Simulation summary

We ran HSE06-D3(BJ)//r²SCAN+rVV10 on the ligand transfer F* + AlCl3 → Cl* + AlFCl2, which hands Cl to a top Hf atom (originally bonded to 6 F) on HfF4 (100) (1.52 nm² slab cell) (remark: not checked against measurements) and found that its adsorption energy before reaction (negative if bound) is -1.71 eV, its reaction energy (from the separated reactants to the separated products) is -0.01 eV, its reaction energy (from the separated reactants to the adsorbed products, before desorption) is -1.90 eV and its desorption energy of the gaseous product is 1.90 eV.

When the etch step (*Si)GeH3 + H(g) → *Si• + GeH4(g) (H• breaking the last Ge-Si back bond, from the Ge side; once the site has reacted with 2 H2) on (100) surface of Si0.5Ge0.5 in the 2×1 reconstruction with one H at each end of every dimer (one Ge whose initial neighbour distances are H 1.53, H 1.53, H 1.54, Si 2.40 Å, with the 2.40 Å bond the one that breaks, in a 1.22 nm² cell) is calculated with r²SCAN+rVV10 (remark: not checked against measurements; one random arrangement of the alloy), the adsorption energy before reaction (negative if bound) is -0.09 eV.

When the reaction PH3(g) + CH3* → PH2* + CH4(g) (exchange with a surface group; the molecule's H atom bonds to the surface group's C atom, and the rest of the molecule stays on the surface) at a surface In atom on otherwise clean InSb(110) (a neighbouring Sb bears H, 1.80 nm² cell) is calculated with HSE06-D3(BJ)//r²SCAN+rVV10 (remark: not checked against measurements), the adsorption energy before reaction (negative if bound) is -0.83 eV, the reaction energy (from the separated reactants to the separated products) is -0.76 eV, the reaction energy (from the separated reactants to the adsorbed products, before desorption) is -1.04 eV and the desorption energy of the gaseous product is 0.28 eV.

When the etch step (*O)2Si(OH)2 + H2O(g) → (*O)Si(OH)3 + *OH (H2O breaking the Si-O back bond; once the site has reacted with 1 H2O) on SiO2 (amorphous, free surface OH: 1.4 nm⁻²) (scission of the 1.61 Å bond at the Si with starting Si-O bonds of 1.61, 1.63, 1.63 and 1.64 Å, in-plane cell area 1.45 nm²) is calculated with HSE06-D3(BJ)//r²SCAN+rVV10 with a ωB97M-V cluster correction (remark: not checked against measurements; one patch of a glass that a learned potential made; one site of one small amorphous model; the surface is metastable, as it has a lower form), the adsorption energy before reaction (negative if bound) is -0.69 eV and the reaction energy (from the separated reactants to the product) is -0.39 eV.

When the etch step CHF3(g) → CHF2 (on 1 O and 1 Ti) + F (on 1 Ti) (CHF3 breaking its C-F bond) on adsorbate-free rutile-type TiO2(110) (1.15 nm² slab cell) is calculated with RPBE//r²SCAN+rVV10 (remark: not checked against measurements; sensitive to the slab's thickness), the adsorption energy before reaction (negative if bound) is 0.21 eV and the reaction energy (from the separated reactants to the product) is -0.74 eV.

When the reaction AlMe3 → AlMe2* + Me* (dissociative adsorption) on bare MgO film surface, (100) orientation (in-plane supercell area 1.41 nm²) is calculated with HSE06-D3(BJ)//r²SCAN+rVV10 (remark: not checked against measurements), the adsorption energy before reaction (negative if bound) is -2.31 eV and the reaction energy (from the separated reactants to the product) is -0.25 eV.

When the etch step CF3I(g) → CF3 (on 1 O) + I (on 2 Ga), with the surface's Ga-O formed, and Ga-O and Ga-O parted (CF3I breaking its C-I bond) on clean (010) face of beta-Ga2O3 (A_cell = 1.37 nm²) is calculated with HSE06-D3(BJ)//r²SCAN+rVV10 (remark: not checked against measurements; the surface is metastable, as it has a lower form), the adsorption energy before reaction (negative if bound) is -0.95 eV and the reaction energy (from the separated reactants to the product) is -3.48 eV.

When the ligand transfer F* + SiH4 → H* + SiH3F, which hands H to a top Li atom (originally bonded to 5 F) on LiF (100) (1.18 nm² slab cell) is calculated with ωB97M-V//r²SCAN+rVV10 (remark: not checked against measurements), the adsorption energy before reaction (negative if bound) is -0.23 eV and the reaction energy (from the separated reactants to the separated products, in the surface's lowest form found) is 1.42 eV.

When the ligand transfer F* + SiHCl(CH3)2 → Cl* + SiHF(CH3)2, which hands Cl to a top Cd atom (originally bonded to 7 F) on CdF2 (111) (1.50 nm² slab cell) is calculated with r²SCAN+rVV10 (remark: not checked against measurements), the adsorption energy before reaction (negative if bound) is -0.57 eV, the reaction energy (from the separated reactants to the separated products) is -1.16 eV, the reaction energy (from the separated reactants to the adsorbed products, before desorption) is -1.63 eV and the desorption energy of the gaseous product is 0.47 eV.

We ran ωB97M-V//r²SCAN+rVV10 on the ligand transfer F* + In(CH3)3 → CH3* + InF(CH3)2, which hands CH3 to a top Zr atom (originally bonded to 6 F) on β-phase ZrF4(100) (1.54 nm² slab cell) (remark: not checked against measurements) and found that its adsorption energy before reaction (negative if bound) is -1.05 eV, its reaction energy (from the separated reactants to the separated products) is 1.10 eV, its reaction energy (from the separated reactants to the adsorbed products, before desorption) is -0.98 eV and its desorption energy of the gaseous product is 2.09 eV.

We ran HSE06-D3(BJ)//r²SCAN+rVV10 on the reaction H2(g) + CH3* → H* + CH4(g) (exchange with a surface group; the molecule's H atom bonds to the surface group's C atom, and the rest of the molecule stays on the surface) at a surface In atom on otherwise bare InAs(110) (neighbouring As capped by H, 1.57 nm² simulation cell) (remark: not checked against measurements) and found that its adsorption energy before reaction (negative if bound) is -0.12 eV, its reaction energy (from the separated reactants to the separated products) is -0.09 eV, its reaction energy (from the separated reactants to the adsorbed products, before desorption) is -0.36 eV and its desorption energy of the gaseous product is 0.27 eV.

We ran rev-vdW-DF2//r²SCAN+rVV10 on the reaction N2H4 → NHNH2* + H* (dissociative adsorption) on Nb(110) surface, no adsorbates or surface termination groups (in-plane supercell area 1.23 nm²) (remark: not checked against measurements) and found that its adsorption energy before reaction (negative if bound) is -1.54 eV, its reaction energy (from the separated reactants to the product) is -2.74 eV and its reaction energy (from the separated reactants to the product, at the best site found) is -3.17 eV.